DFT results

- Ba2Mg6Ga3 in P31m, neutral Ga-site vacancy, 33-atom cell: DFT (LDA) density of states within about 0.4 eV of the Fermi energy 0.640 states/eV per atom
- In2Te3 in C2/m, freestanding sheet, 1 layer: HSE06+D3 cleavage energy 0.18 J m⁻²
- IrTe5(010) surface in C2/m, 8.1 Å film: DFT (LDA) density of states within about 0.2 eV of the Fermi energy 0.635 states/eV per atom
- Ag5Cu in P-3m1, Mn substitutional on Cu, 1 in 4: hybrid DFT (HSE06) (remark: doubtful) substitution energy E_sub -0.42 eV
- Y2IrSi2(100) surface in P4/mbm, 12.9 Å film: hybrid DFT (HSE06) (remark: doubtful: it includes the strain energy of another functional's geometry) surface energy σ 1.66 J m⁻²
- Zn2SeTe in P3m1: hybrid DFT (HSE06) calculated widest gap in the density of states around EF 1.412 eV, calculated HOMO-LUMO energy gap ΔEHL 1.412 eV [experiment: ZnSe0.5Te0.5 (alloy, F-43m): band gap = 2.3 eV]
- WPd2Pt in Fmmm: DFT (r2SCAN) cell volume per atom 15.0 Å³ per atom
- InGaSeTe, Mg substitutional on In in a sheet, 1 in 9: r2SCAN+rVV10 (remark: doubtful) E_vac − EF 5.29 eV